DFT results

formula & system & theory & remark & result \\
\hline
low-density amorphous structure of InGaZnO$_{4}$ at 4.75 grams per cubic centimetre & O atom (bonded to 1 Ga and 2 Zn; 3.46 Å from the defect) at an O vacancy (charge 0; the missing O was bonded to 2 In and 1 Zn; nearest metals Zn at 1.6 Å, In at 1.9 Å, In at 2.5 Å, Ga at 3.0 Å and Ga at 3.5 Å) & LAK on r2SCAN geometries & such values missed their lab check; a learned potential made the glass & quadrupole coupling C_Q of ¹⁷O 4.56 MHz \\
amorphous multicomponent oxide with In, Ga and Zn cations in a mole ratio of 3:1:1 & O atom (neighbours Ga at 1.91 Å (which has 4 O), In at 2.16 Å (5 O), In at 2.18 Å (6 O), In at 2.33 Å (6 O); 2.5 Å from the defect) at an O vacancy (charge 0; the missing O was bonded to 3 In and 1 Ga; nearest metals In at 2.1 Å, In at 2.1 Å, Ga at 2.2 Å, In at 2.4 Å and In at 2.6 Å) & HSE06 on r2SCAN geometries & such values missed their lab check; a learned potential made the glass; it may ionize in a larger cell & quadrupole coupling C_Q of ¹⁷O 2.29 MHz; field-gradient asymmetry η 0.46 \\
amorphous In-Ga-Zn oxide (In:Ga:Zn = 2:2:1) & O atom (bonded to 2 In, 1 Ga and 1 Zn at 2.02 to 2.20 Å), defect-free, quenched sample 7 & HSE06 on r2SCAN geometries & such values missed their lab check; a learned potential made the glass & quadrupole coupling C_Q of ¹⁷O 3.02 MHz \\
amorphous multicomponent oxide with In, Ga and Zn cations in a mole ratio of 4:2:3 & O atom (bonded to 1 In and 2 Ga; 2.80 Å from the defect) at interstitial H (charge -1; as H on metal; nearest metals In at 1.8 Å, Ga at 2.3 Å, Ga at 2.7 Å, Zn at 2.8 Å and Zn at 3.0 Å) & HSE06 on r2SCAN geometries & such values missed their lab check; a learned potential made the glass; usually not the lowest form at this charge & quadrupole coupling C_Q of ¹⁷O 4.96 MHz \\
amorphous In-Ga-Zn oxide (In:Ga:Zn = 1:2:1) & O atom (bonded to 1 In, 2 Ga and 1 Zn; 2.94 Å from the defect) at interstitial H (charge -1; as H on metal; nearest metals Ga at 1.6 Å, Ga at 2.4 Å, Ga at 2.7 Å, Ga at 2.8 Å and Zn at 3.4 Å) & LAK on r2SCAN geometries & such values missed their lab check; a learned potential made the glass; usually not the lowest form at this charge & quadrupole coupling C_Q of ¹⁷O 1.70 MHz \\
amorphous multicomponent oxide with In, Ga and Zn cations in a mole ratio of 3:2:1 & O atom (neighbours Ga at 1.92 Å (which has 4 O), In at 2.16 Å (5 O), In at 2.17 Å (6 O), In at 2.31 Å (5 O); 1.73 Å from the defect) at an O vacancy holding one H (charge -1; as H on metal; the missing O was bonded to 2 In and 2 Ga; nearest metals In at 2.0 Å, In at 2.3 Å, Ga at 2.3 Å, Ga at 2.3 Å and In at 2.9 Å) & r2SCAN & such values missed their lab check; a learned potential made the glass; it may ionize in a larger cell; metals trap two of the electrons, and in HSE06 such forms are almost never as stable as charge +1 & quadrupole coupling C_Q of ¹⁷O 2.46 MHz; field-gradient asymmetry η 0.54 \\
a-In-Zn-O (cation ratio In:Zn = 1:3) & O atom (bonded to 2 In and 2 Zn; 2.79 Å from the defect) at an O vacancy holding two H (charge +2; as one H on metal and a hydroxyl; the missing O was bonded to 2 In and 2 Zn; nearest metals Zn at 1.8 Å, Zn at 2.3 Å, In at 2.5 Å, In at 2.6 Å and Zn at 2.8 Å) & HSE06 on r2SCAN geometries & such values missed their lab check; a learned potential made the glass & quadrupole coupling C_Q of ¹⁷O -1.64 MHz \\
amorphous multicomponent oxide with In, Ga and Zn cations in a mole ratio of 5:1:3 & O atom (bonded to 2 In and 1 Ga; 2.64 Å from the defect) at an O vacancy holding two H (charge 0; as two H on metals; the missing O was bonded to 2 In and 1 Zn; nearest metals In at 2.1 Å, In at 2.1 Å, Zn at 2.2 Å, In at 3.2 Å and Zn at 3.2 Å) & r2SCAN & such values missed their lab check; a learned potential made the glass & quadrupole coupling C_Q of ¹⁷O 5.32 MHz; field-gradient asymmetry η 0.48 \\
amorphous Ga$_{2}$O$_{3}$ (a-Ga$_{2}$O$_{3}$) & O atom (bonded to 3 Ga; 3.39 Å from the defect) at an O vacancy (charge +2; the missing O was bonded to 3 Ga; nearest metals Ga at 2.1 Å, Ga at 2.4 Å, Ga at 3.0 Å, Ga at 3.2 Å and Ga at 3.5 Å) & HSE06 on r2SCAN geometries & such values missed their lab check; a learned potential made the glass; the structure isn't a minimum in HSE06; includes a lasting rearrangement of the glass & quadrupole coupling C_Q of ¹⁷O 6.73 MHz \\
amorphous Ga-Zn oxide (Ga:Zn = 2:1) & O atom (bonded to 3 Ga; 3.19 Å from the defect) at interstitial H (charge -1; as a hydroxyl; nearest metals Ga at 2.5 Å, Ga at 2.5 Å, Zn at 2.9 Å, Ga at 3.0 Å and Ga at 3.2 Å) & HSE06 on r2SCAN geometries & such values missed their lab check; a learned potential made the glass; metals trap two of the electrons, and in HSE06 such forms are almost never as stable as charge +1; includes a lasting rearrangement of the glass & quadrupole coupling C_Q of ¹⁷O 5.42 MHz \\
amorphous multicomponent oxide with In, Ga and Zn cations in a mole ratio of 1:3:2 & O atom (bonded to 1 In, 1 Ga and 1 Zn; 3.09 Å from the defect) at an O vacancy holding two H (charge +2; as one H on metal and a hydroxyl; the missing O was bonded to 2 In and 1 Ga; nearest metals Ga at 1.9 Å, In at 2.1 Å, In at 2.2 Å, Ga at 3.2 Å and Ga at 3.2 Å) & HSE06 on r2SCAN geometries & such values missed their lab check; a learned potential made the glass & quadrupole coupling C_Q of ¹⁷O 4.80 MHz \\
a-In-Ga-O (cation ratio In:Ga = 1:1) & O atom (bonded to 3 Ga at 1.83 to 2.14 Å), sample 4, generated by quenching, no defect introduced & HSE06 on r2SCAN geometries & such values missed their lab check; a learned potential made the glass & quadrupole coupling C_Q of ¹⁷O 6.45 MHz \\
amorphous multicomponent oxide with In, Ga and Zn cations in a mole ratio of 4:1:1 & O atom (bonded to 3 In and 1 Zn; 2.80 Å from the defect) at an O vacancy (charge +2; the missing O was bonded to 3 In and 1 Zn; nearest metals In at 2.3 Å, In at 2.4 Å, In at 2.4 Å, Zn at 2.7 Å and Ga at 3.6 Å) & LAK on r2SCAN geometries & such values missed their lab check; a learned potential made the glass; includes a lasting rearrangement of the glass & quadrupole coupling C_Q of ¹⁷O -3.70 MHz \\
amorphous multicomponent oxide with In, Ga and Zn cations in a mole ratio of 1:1:2 & O atom (bonded to 2 In, 1 Ga and 1 Zn; 3.03 Å from the defect) at an O vacancy holding two H (charge 0; as two H on metals; the missing O was bonded to 1 In, 1 Ga and 2 Zn; nearest metals In at 1.9 Å, Zn at 2.4 Å, Zn at 2.4 Å, Ga at 2.7 Å and Zn at 3.4 Å) & LAK on r2SCAN geometries & such values missed their lab check; a learned potential made the glass; includes a lasting rearrangement of the glass & quadrupole coupling C_Q of ¹⁷O -3.59 MHz \\
amorphous multicomponent oxide with In, Ga and Zn cations in a mole ratio of 2:1:1 & O atom (bonded to 4 In; 2.70 Å from the defect) at an O vacancy (charge +2; the missing O was bonded to 3 In and 1 Zn; nearest metals Zn at 2.1 Å, In at 2.2 Å, In at 2.8 Å, In at 2.9 Å and Ga at 3.1 Å) & HSE06 on r2SCAN geometries & such values missed their lab check; a learned potential made the glass; includes a lasting rearrangement of the glass & quadrupole coupling C_Q of ¹⁷O 3.43 MHz \\
a-In-Ga-O (cation ratio In:Ga = 2:1) & O atom (bonded to 2 In and 2 Ga at 2.00 to 2.17 Å), sample 2, generated by quenching, no defect introduced & r2SCAN with semicore states & such values missed their lab check; a learned potential made the glass & quadrupole coupling C_Q of ¹⁷O 2.54 MHz \\